Compound & Symmetry & System & Theory & Calculated electronic band gap [eV] \\
\hline
GeC5Si2 & Cm & +2% uniaxial strain along [100], other dimensions held & GFN1-xTB (tight binding) & 2.03 \\